First-principles data

We ran WC on ZrCdIn2 in P4/mmm (remark: doubtful) and found that its Fermi velocity averaged over the Fermi surface is 6.649 10⁵ m/s.
When alpha-zinc pyrovanadate in C2/c ((001)-plane biaxial strain: +1%) is calculated with LDA, the calculated VBM–CBM gap is 2.43 eV.
When Cs2H2FCl3 in Fmm2 is calculated with r²SCAN (remark: without LO-TO splitting), the highest phonon wavenumber at q = 0 (without LO–TO splitting) is 2832 cm-1.
We ran PBEsol on MoRu2Co in P4/mmm and found that its density of states N(E) averaged over approximately EF ± 0.2 eV is 0.883 states/eV per atom, its Fermi velocity averaged over the Fermi surface is 4.110 10⁵ m/s, its G_VRH is 168.2 GPa, its E_Hill is 428.1 GPa, its elastic stiffness constant C11 is 470.0 GPa and its elastic stiffness constant C12 is 221.5 GPa.
When B2 NiMn in Pm-3m (uniaxial strain ∥ [111]: +1.5%) is calculated with MEAM (force field) (remark: without LO-TO splitting), the highest phonon wavenumber at q = 0 (without LO–TO splitting) is 313 cm-1.
We ran HSE06 on Mg2Zr2Hg in I4/mmm and found that its elastic stiffness constant C33 is 84.62 GPa, its elastic stiffness constant C44 is 65.70 GPa and its ν_VRH is 0.320.
We ran MACE-MPA-0 (machine-learned potential) on MgCu2GeO4 in I-4 and found that its min. optical phonon freq. at Γ (imag. as negative) is -42.32 cm-1.
When alpha-VIr (uniaxial strain ∥ [100]: -1.5%) is calculated with PBEsol (remark: without LO-TO splitting), the highest phonon wavenumber at q = 0 (without LO–TO splitting) is 348 cm-1.